Compound	Symmetry	Case	Theory	Remark	Vertical emission energy if radiative (hole capture at charge -1) [eV]
monoclinic HfO<sub>2</sub>	#14	V<sub>O</sub>-W<sub>Hf</sub>, O site with 4 Hf ligands, mean bond length 2.20 Å, net spin moment 2 μB when the charge is 0 and 3 μB when it is -1, metastable geometry at charge -1	HISS	the host also self-traps holes; such values missed their lab check	5.07